With DFT (PBEsol), we obtain for tetragonal InAu2Ag (space group P4/mmm) a density of states within about 0.4 eV of the Fermi energy of 0.288 states/eV per atom and a maximum phonon frequency at Γ (simulation cell) of 155.8 cm-1.

Calculations on orthorhombic AgAuTi4 (space group Cmmm) with DFT (LDA) (remark: without LO-TO splitting) yield a highest Γ-point phonon frequency of 311 cm-1.